First-principles data

amorphous SiO2 with 4.1 OH per nm², reaction [CHO2]* + Ru(tmm)(CO)3 → [CHO2]Ru(tmm)(CO)2* + CO (Ru(tmm)(CO)3 = tricarbonyl(trimethylenemethane)ruthenium) at a full inhibitor layer of HCOOH (bound by HCOOH + OH* → CHO2* + H2O; 4.1 per nm²), less one molecule per cell,, 1.45 nm² cell, gas at 10 Pa / transition-state theory on optB88-vdW//r²SCAN+rVV10 (remark: not checked against measurements; an unconfirmed saddle; one patch of a glass that a learned potential made; the slab has a lower form; with estimated vibrations) / Arrhenius activation energy of the surface reaction starting from the adsorbed state at 250 °C 1.58 eV / log10 of the rate constant from the adsorbed state in s⁻¹ at 250 °C -3.3 / decadic logarithm of the reverse reaction rate constant, k in s⁻¹, at 250 °C 8.1 / lg of the reactive collision probability at the surface at 250 °C -14.8
amorphous InGaZnO4, In atom (neighbours O at 2.12, 2.17, 2.21, 2.32 and 2.35 Å; H at 1.87 Å; nearest metal Zn at 3.04 Å; 1.87 Å from the defect) at an O vacancy holding one H (charge 0; as H on metal; the missing O was bonded to 1 In, 1 Ga and 1 Zn; nearest metals In at 1.9 Å, Zn at 2.0 Å, Ga at 2.3 Å, In at 2.8 Å and In at 3.5 Å) / HSE06 on r²SCAN geometries (remark: a learned potential made the glass; it may ionize in a larger cell; this form is never the stable one in HSE06) / site-projected s spin magnetisation (PAW sphere) 0.026 electrons / l = 1 projected spin population in the atom's PAW augmentation sphere 0.022 electrons / on-site d spin population (PAW sphere) 0.006 electrons
gaseous BCl2(SMe), name: dichloro(methanethiolato)borane / binary-encounter-Bethe (BEB) theory on Hartree-Fock orbitals with an ωB97M-V threshold (remark: not checked against measurements) / electron-impact TICS at 10 eV 0.0189 Å² / electron-impact TICS at 12 eV 0.370 Å² / electron-impact TICS at 15 eV 1.74 Å² / electron-impact TICS at 20 eV 4.95 Å² / electron-impact TICS at 30 eV 9.49 Å² / electron-impact TICS at 50 eV 13.1 Å²
gaseous TiCp(OMe)2⁻, singlet, anion of: (cyclopentadienyl)dimethoxotitanium / ωB97X-D3(BJ) (remark: a ground state's spin is unsure; more diffuse functions might bind the anion more; the ion is at best metastable) / angle O-Ti-O 113 deg
Σ7 (21-30)[0001] symmetric tilt grain boundary in hcp Re / LAK + Landauer transport (remark: the same calculation in r2SCAN missed its lab check) / area-specific resistance 1.28 fΩ m² / mean electron reflection probability 56.7 % / ballistic Landauer conductance per unit area 0.4438 ×10¹⁵ S/m²
c-Si, Zn_{Si}-Zn_{Si} pair, charge 0, spin 1, about D3d symmetry, nucleus: Si with 4 Si at 2.36 Å, 2.36 Å from the atom with the most spin, mean of 6 alike / DD-PBE0 on HSE06 geometries (remark: the ground state is unsure; probably depends on the cell's size) / net unpaired spin inside the atomic Voronoi polyhedron 0.010 electrons
Sb_i in amorphous Al2O3, total charge +3, E_F halfway between the band edges, sample mean over cells with the metal at each cell's lowest-energy site / r²SCAN+rVV10 on r²SCAN geometries (remark: not checked against measurements; a learned potential made the glass) / insertion energy relative to bulk Sb 3.44 eV / insertion energy relative to an isolated Sb atom 0.65 eV
interstitial N2 in amorphous InGaZnO_x (In:Ga:Zn = 3:1:2), void-edge site that at charge 0 holds an end-on N2 molecule, distal N not bonded to a metal, proximal N 2.47 Å from In, Fermi energy at the conduction band bottom, N2 gas as reference / HISS (remark: a learned potential made the glass; not checked against measurements; without dispersion; one site in one model) / ΔE_f (charge 0) 2.34 eV
V_N defect in the interface region of Si4O5N2 on Si(001), 3-coordinated site (all Si) in amorphous Si4O5N2, 0.1 Å away from interface 2 / DFT-r2SCAN (remark: one site in one model; a metastable level in HSE06; the defect moves or rebonds away from this site; includes a wider rearrangement of the stack; the same calculation in HSE06 missed its lab check) / defect level (0/-1) above E_V of silicon 0.48 eV
gas-phase reaction AlH2(CH3O) → AlH(CH3O) + H / r²SCAN+rVV10//PBE0-D3(BJ) (remark: not checked against measurements) / ΔH_rxn at 298 K 335.3 kJ/mol
the gas-phase dissociative ionization e⁻ + InCpMe → InCp + CH3⁺ + 2 e⁻ / B2GP-PLYP-D3(BJ)//ωB97X-D3(BJ) (remark: not checked against measurements) / thermochemical reaction threshold ΔE(0 K) 9.86 eV
zinc-blende AlP (F-43m), interstitial O, neutral / DFT-r2SCAN (remark: its structure depends on the supercell's size) / shortest O–P interatomic distance 1.58 Å / shortest O–Al interatomic distance 1.69 Å / distance between O and its 2nd closest neighboring Al atom 2.99 Å / interatomic distance r(O–Al) to the 3rd closest Al atom 3.04 Å / distance between O and its 2nd closest neighboring P atom 3.04 Å
gas-phase dissociative ionization e⁻ + SnMe2(OH) → SnMe2 + OH⁺ + 2 e⁻ / ωB97M-V//ωB97X-D3(BJ) (remark: not checked against measurements) / thermochemical reaction threshold ΔE(0 K) 15.79 eV
SiCl4 adsorbed on bare β-Si3N4(10-10), coverage 0.76 per nm², reacted: split into SiCl2 (on N) and 2 × Cl (on Si), 2 Si-Cl bonds opened / ωB97M-V//r²SCAN+rVV10 (remark: not checked against measurements; other products may be lower) / reactive chemisorption energy, gas-phase reference (negative = exothermic) -6.96 eV
CuP2 (P21/c) / optB88-vdW//rev-vdW-DF2 (remark: not checked against measurements) / heat of formation at 298 K from solid copper and black phosphorus, with harmonic phonons -0.124 eV per atom
ZrGeTe (No. 129), r2SCAN-relaxed structure / LAK + Boltzmann transport with a constant mean free path (remark: not checked against measurements) / transverse orbital magnetoresistance Δρ/ρ at Bλ = 100 T nm (averaged over three axes) 3.9 % / transverse orbital magnetoresistance Δρ/ρ at Bλ = 1000 T nm (averaged over three axes) 130 % / longitudinal Lorentz-force magnetoresistance Δρ/ρ_0 (three-axis mean, B × mean free path = 100 T nm) 3.0 % / longitudinal Lorentz-force magnetoresistance Δρ/ρ_0 (three-axis mean, B × mean free path = 1000 T nm) 55 %